{"formula": "Zr13Ni3Cu17Al", "sg": "P1", "xc": "r2SCAN", "net magnetic moment [μB/atom]": 0.00}
{"formula": "Cs3Sb2I6Br3", "sg": "R3m", "xc": "r2SCAN+rVV10", "net magnetic moment [μB/atom]": 0.00}
{"formula": "YMgCd2", "sg": "Fm-3m", "xc": "PBEsol", "calculated band gap [eV]": 0.00}
{"formula": "K3SbSe3S", "sg": "Cmc2_1", "xc": "r2SCAN+rVV10", "density [g/cm³]": 3.43, "energy above competing phases [meV/atom]": 1, "cohesive energy [eV/atom]": 3.13}